Simulation summary

According to r²SCAN on HSE06 geometries, the cadmium-vacancy pair (Cd$_\text{Ga}$–v$_\text{P}$) in GaP (charge +1, spin 1/2, about Cs symmetry, nucleus: Ga with 3 P at 2.31 to 2.32 Å, 4.3 Å from the atom with the most spin) (remark: this charge is never the stable one; the isotropic part lacks core polarization; in a test radical the isotropic part was over 25% off the all-electron value) has a Fermi contact term for ⁶⁹Ga of 33.5 MHz and a Ga-69 dipolar hyperfine constant A$_{dip}$ (A∥ = A$_{iso}$ + 2A_dip) of 24.7 MHz. At the DFT-HSE06 level, the gallium-nitrogen pair (Ga$_\text{As}$–N$_\text{As}$) in GaAs (charge +1, spin 1/2, about C1 symmetry, nucleus: Ga with 3 Ga at 2.46 to 2.56 Å, part of the defect and with the most spin) (remark: the isotropic part lacks core polarization) shows a Fermi contact term for ⁶⁹Ga of -108 MHz and a Ga-69 dipolar hyperfine constant A$_{dip}$ (A∥ = A$_{iso}$ + 2A_dip) of 85.8 MHz. At the PBEsol on HSE06 geometries level, N on O's site next to a vacancy of In in InGaZnO4 [P2/m] (Ga and Zn ordered in rows, charge -1, spin 1/2, on the In site with 6 O at a mean 2.19 Å and the O site with 1 Ga and 3 In at a mean 2.15 Å, about C1 symmetry, nucleus: Ga with 4 O at 1.83 to 2.09 Å and 1 N at 2.00 Å, 2.0 Å from the atom with the most spin) (remark: this charge is never the stable one; the isotropic part lacks core polarization) shows a Fermi contact term for ⁶⁹Ga of -63.2 MHz and a Ga-69 dipolar hyperfine constant A$_{dip}$ (A∥ = A$_{iso}$ + 2A_dip) of 2.69 MHz. According to DFT-HSE06, Fe on Ga's site next to interstitial N in wurtzite GaN [P63mc] (charge 0, spin 2, about Cs symmetry, nucleus: Ga with 4 N at 1.94 to 1.96 Å, 3.18 Å from the atom with the most spin) (remark: the isotropic part lacks core polarization) has a Fermi contact term for ⁶⁹Ga of 3.67 MHz and a Ga-69 dipolar hyperfine constant A$_{dip}$ (A∥ = A$_{iso}$ + 2A_dip) of 0.78 MHz. At the PBEsol on HSE06 geometries level, the nitrogen-zinc pair (N$_\text{O}$–Zn$_\text{Ga}$) in beta-Ga$_2$O$_3$ [C2/m, No. 12] (charge +2, spin 1, on the Ga site with 4 O at a mean 1.84 Å and the O site with 3 Ga at a mean 1.91 Å, about C1 symmetry, nucleus: Ga with 5 O at 1.89 to 2.05 Å, 3.05 Å from the atom with the most spin) (remark: the ground state is unsure; the isotropic part lacks core polarization) shows a Fermi contact term for ⁶⁹Ga of 13.9 MHz and a Ga-69 dipolar hyperfine constant A$_{dip}$ (A∥ = A$_{iso}$ + 2A_dip) of 2.15 MHz. According to r²SCAN on HSE06 geometries, the gallium-zinc pair (Ga$_\text{Al}$–Zn$_\text{Al}$) in corundum (Al$_2$O$_3$) (charge +1, spin 1, about C1 symmetry, nucleus: Ga with 6 O at 1.88 to 2.08 Å, part of the defect, 4.92 Å from the atom with the most spin) (remark: HSE06, which gave the structure, may spread the hole too far; the isotropic part lacks core polarization; in a test radical the isotropic part was over 25% off the all-electron value) has a Fermi contact term for ⁶⁹Ga of -13.5 MHz and a Ga-69 dipolar hyperfine constant A$_{dip}$ (A∥ = A$_{iso}$ + 2A_dip) of 0.45 MHz.